formula & case & method & remark & quadrupole coupling C_Q of ⁶⁷Zn [MHz] \\
\hline
a-InGaZnO4 at a low density of 5.53 g/cm³ & Zn atom (bonded to 4 O; 4.00 Å from the defect) at an O vacancy (charge 0; the missing O was bonded to 2 In and 1 Ga; nearest metals Ga at 1.2 Å, In at 1.8 Å, In at 2.6 Å, Ga at 3.3 Å and Zn at 3.6 Å) & HSE06 on r2SCAN geometries & such values missed their lab check; a learned potential made the glass & 35.9 \\